Simulation summary

SnZrGe₄Si₂O₁₆ (space group Cm), -1.6% uniaxial strain along [001]
functional: PBEsol
atomic volume: 9.7 A^3/atom

vacancy-ordered double perovskite cesium hexachlorotungstate(IV)
functional: MACE-MPA-0 (machine-learned potential)
shear modulus (VRH average): 3.71 GPa
Hill Young's modulus E_H: 9.11 GPa
C11: 10.25 GPa
C12: 3.21 GPa
C44: 3.85 GPa
Poisson's ratio (Hill): 0.227

gallium indium nitride GaIn₂N₃ (space group Cmcm)
functional: PBEsol
cell parameter a: 3.553 Å
unit cell dimension b: 18.85 Å
lattice parameter c: 4.834 Å
mass per unit volume: 7.005 g/cm^3
average nearest-neighbor distance: 2.039 Å

W4SeS7 (space group R3m), +1% biaxial strain in the (0001) plane
functional: vdW-DF-C09
computed electronic band gap: 0.86 eV

calcium manganese cobalt oxide Ca₂MnCoO₆ (space group P4/mmm)
functional: PET-OMat-S (machine-learned potential)
C44: 78.45 GPa

gold silver indium germanide AuAg₉InGe (space group Pm), on the lattice of AuAg9InSn
functional: r²SCAN
density of states within about 0.4 eV of the Fermi energy: 0.283 states/eV per atom

Rb3Cl2Br (space group P-6m2), -1.2% uniaxial strain along [0001]
functional: PBE
cell parameter a: 4.683 Å
lattice parameter c: 12.37 Å
mass per unit volume: 2.879 g/cm^3
average nearest-neighbor distance: 3.379 Å
minimum distance from Br to its nearest neighbors: 3.456 Å
distance from Br to its farthest first-shell neighbor: 3.456 Å

SnSi₂O₆ (space group C222), on the lattice of TiSi2O6
functional: HSEsol
computed electronic band gap: 4.99 eV